Computed values

O vacancy near the amorphous Al2O3/amorphous InGa3Zn2O8 interface, 1.6 Å deep in the a-InGa3Zn2O8 layer measured from interface 2, bonded to 1 Ga and 2 Zn; HSE06 (remark: one site in one model; a metastable level; the glass itself may hold the carrier; this method missed its lab check; includes rebonding); E − E_V of amorphous InGa3Zn2O8 for the vertical +1 → 0 transition 3.49 eV; Franck-Condon relaxation energy in charge state 0 after the vertical transition from +1 0.91 eV; E − E_V of amorphous InGa3Zn2O8 for the vertical 0 → +1 transition 0.99 eV; Franck-Condon relaxation energy in charge state +1 after the vertical transition from 0 1.59 eV; offset ΔQ of the potential energy minima in the configuration coordinate diagram, +1/0 7.0 amu^½ Å